Within RPBE, an O vacancy close to the o-HfO2(100)/a-SiO2 heterointerface (5.8 Å into the orthorhombic HfO2 from interface 1, total charge 0, reaction: among the atoms of the O vacancy + H2, a step that breaks Hf-H and forms Hf-H and Hf-H) (remark: one path at one site in one model; not checked against measurements) is found to have an energy change from the isolated neutral site and gaseous H2 to the final state of -0.75 eV.